DFT results

r2SCAN+rVV10 gives Sn_6 cluster adsorbed on Mo(110) (before reaction with the surface) (remark: this method missed its lab check; a larger cell may hold a lower, longer shape) an energy of the heaped or upright form less the flat-lying form of 1.22 eV.
r2SCAN + transition-state theory with a kT/h prefactor gives a vacant oxygen site near the boundary between amorphous Al$_2$O$_3$ and the ($\bar{2}$01) face of β-phase Ga$_2$O$_3$ (0.7 Å into the amorphous Al2O3 from interface 2, total charge +1, reaction: H in the O vacancy → the vacancy + H on a nearby anion) (remark: one path at one site in one model; not checked against measurements) a common logarithm of the forward rate coefficient in s⁻¹, with zero-point correction, at 125 °C of -18.2 and a common logarithm of the forward rate coefficient in s⁻¹, with zero-point correction, at 400 °C of -5.3.
transition-state theory on r2SCAN+rVV10 gives the reaction Si-H* + Hf(NEtMe)4 → Si-Hf(NEtMe)3* + HNEtMe (Hf(NEtMe)4 = tetrakis(ethylmethylamido)hafnium) on Si(100) (2×1) reconstructed surface with every dimer atom capped by one H (1.18 nm² supercell, gas pressure 10 Pa) (remark: this method missed its lab check on sticking probabilities; crowded by its periodic images) a log10 of net reaction events per site per second at 150 °C, disregarding competing reactions of -2.3, a log10 of net reaction events per site per second at 250 °C, disregarding competing reactions of -2.8, a log10 of net reaction events per site per second at 350 °C, disregarding competing reactions of -3.1 and a log10 of net reaction events per site per second at 450 °C, disregarding competing reactions of -3.3.
PW6B95-D3(BJ)//ωB97X-D3(BJ) gives the prereaction complex for the ligand exchange WOCl$_4$(g) + AlH$_3$(g) → WH(O)Cl$_3$(g) + AlH$_2$Cl(g) (2S+1 = 1) (remark: not checked against measurements) a H(298 K) − ΣH(free reactants, 298 K) of -99.7 kJ mol⁻¹.
r2SCAN+rVV10 predicts that the reaction [C4H12NSi]* + Mo(C6H6)2 → [C4H12NSi]Mo(C6H6)* + C6H6 at a full inhibitor layer of bis(dimethylamino)dimethylsilane (bound by SiMe2(NMe2)2 + H* → SiC4H12N* + C2H7N; 1.8 per nm²), less one molecule per cell, on amorphous Al$_2$O$_3$ with 7.2×10¹⁴ OH/cm² (cell footprint 1.11 nm²) (remark: not checked against measurements; a structure isn't fully relaxed; an unconfirmed saddle; one patch of a glass that a learned potential made; the slab has a lower form) has a transition-state energy relative to the separated reactants of 1.97 eV.
transition-state theory on rev-vdW-DF2//r2SCAN+rVV10 gives the reaction WCl5 → WCl4* + Cl* on bare Co(0001) (0.84 nm² cell, gas at 10 Pa) (remark: this method missed its lab check on sticking probabilities; its electronic state is in doubt) an Arrhenius parameter E$_a$ for the rate constant from the adsorbed state at 250 °C of 0.13 eV, a base-10 logarithm of the unimolecular rate constant from the adsorbed state in s⁻¹ at 250 °C of 11.1, a log10 k$_r$ (reverse reaction, k$_r$ in s⁻¹) at 250 °C of 6.6 and a log₁₀ of the forward reaction rate per surface site (s⁻¹) at 250 °C, back reaction ignored of 4.1.
a collision-limit estimate on ωB97M-V//PBE0-D3(BJ) gives the gas-phase reaction SbH2 → SbH + H (remark: not checked against measurements) an upper bound on log10(k∞/s⁻¹) at 200 °C of -13.3, an upper bound on log10(k∞/s⁻¹) at 300 °C of -8.2 and an upper bound on log10(k∞/s⁻¹) at 400 °C of -4.7.
rev-vdW-DF2 on r2SCAN+rVV10 geometries gives the reaction Si-O + H2O → Si-OH + H-O of one molecule with one Si-O bond in hybrid organosilica glass (SiCOH) with CH$_2$ substituted for one in four bridging oxygens (simulation cell Si$_{32}$C$_{16}$O$_{48}$H$_{32}$) (one scissile bond of 1.63 Å selected for a low-lying transition state, with 4 O around the target Si and 2 Si around the leaving O, whose other bond is at 134° to it) (remark: barely checked against measurements; the glass is a bond-switching model; probably about 0.2 eV too low, to judge by coupled cluster on molecules) an energy of the transition state with respect to the separated reactants (free molecule and glass) of 0.77 eV and an E$_{TS}$ − E(lowest state of the molecule beside the bond) of 1.27 eV.
transition-state theory on r2SCAN+rVV10 gives the reaction Si-N + HCl → Si-Cl + H-N of one molecule with one Si-N bond in amorphous SiOCN with 11% H (modelled as Si40O40N18C10H14) (at one 1.81 Å bond picked as typical, with the attacked Si bonded to 2 O and 2 N, and the leaving N to 3 Si at angles of 106° and 127° to the bond) (remark: not checked against measurements; the glass is a bond-switching model; rough, as the saddle's unstable mode wasn't resolved; no tunnelling or back reaction) a log10 of the pre-exponential factor in s⁻¹ at 25 °C, including the zero-point contribution of 11.4, a log₁₀ k (k in s⁻¹, from the reactant complex, 400 °C) of 0.6, a log10 per-bond rate (s⁻¹, equilibrated with 1 bar of gas, 400 °C) of -6.5, a log10 of the pre-exponential factor in s⁻¹ at 400 °C, including the zero-point contribution of 11.8, a log₁₀ k (k in s⁻¹, from the reactant complex, 900 °C) of 5.5 and a log10 per-bond rate (s⁻¹, equilibrated with 1 bar of gas, 900 °C) of -1.6.
HSE06 predicts that a Si vacancy with added 3 H near the interface of SiO2 on the polar faces of 4H-SiC (3.2 Å into the 4H-SiC from interface 1, the Si face, (0001), of 4H-SiC against SiO2) (remark: one site in one model; shallow levels aren't counted) has a favored charge state with the Fermi energy at the 4H-SiC VBM of 0.00 e and a stable charge state at the CBM of 4H-SiC of -1 e.
RPBE//rev-vdW-DF2 gives CH$_3$NHCH* → CH$_3$NHC* + H* on W(110) (remark: not checked against measurements) a ΔE of reaction with adsorbates at infinite separation of -0.61 eV.
r²SCAN predicts that amorphous indium zinc oxide (In:Zn = 2:1 in atomic ratio) with interstitial oxygen (site-averaged) (remark: a learned potential made the glass; not checked against measurements, and a related check on crystals missed) has a (2−/0) transition level above the valence band of 0.44 eV.